Within r2SCAN meta-GGA, ScV2H7 in P4/nmm is found to have a maximum local magnetic moment of 1.32 μB, a net magnetization of 0.00 T and an absolute DOS spin polarization at E_F of 0.0 %.
chalcopyrite magnesium silicon arsenide in I-42d was studied in PBEsol, at 300 K with vibrations, where its finite-temperature volume V at 300 K (DFT-PBEsol, vibrations included) equals 23.43 Å^3/atom.
Within r2SCAN meta-GGA, Na2NiTiO4 in P2/c is found to have an atomic volume of 10 Å^3/atom.
FeCoB4 in P21/m was studied in DFT (PBE), where its computed E_g equals 0.0 eV.
P8S19 in R3 was studied in r2SCAN+D4, where its net magnetic moment μ equals 0.0 μ_B/atom.
NaB2F7 in C2 was studied in r2SCAN meta-GGA, where its shear modulus μ equals 8.6 GPa and its tensile modulus equals 23 GPa.
CoGeF8 in P21/c was studied in r2SCAN+U, where its Li insertion capacity equals 180 mAh/g and its average lithium insertion voltage equals 6.01 V.
Within r2SCAN+D3, RbBr·H2O in Pmma is found to have a calculated density of 2.69 g/cm³ and an energy above the convex hull of competing phases of 31 meV atom⁻¹.
Within r2SCAN meta-GGA, LuRu2B2 in Fddd is found to have a calculated density of 9.53 g/cm³, a cohesive energy (E_coh) of 6.44 eV per atom and a DOS at E_F of 0.24 per eV per atom.
In experiments on Cu3Sn (orthorhombic Cu3Ti type, Pmmn), the formation enthalpy is -32.8 kJ/mol. Within r2SCAN meta-GGA, epsilon-Cu3Sn in Pmmn (without spin polarization) is found to have a heat of formation of 0.0 eV per atom.
CeNb2O6 in Pnma was studied in r2SCAN+U, where its atomic volume equals 13 Å^3/atom.
Ra2GaTaO6 in Fm-3m was studied in r2SCAN meta-GGA, where its net magnetic moment μ equals 0.0 μ_B/atom.